Computed values

cubic GeTe [Fm-3m], (100) surface, 6.0 Å film by GGA-PBEsol => electron affinity 3.45 eV [observed: GeTe (R3m): electron affinity = 4.2 eV (2e+20 carriers per cm³, from Al-Al2O3-GeTe junction, tunnelling)]
Ca4CTeI2 [C2/m], (010) surface, 8.3 Å film by GGA-PBEsol => electron affinity 1.65 eV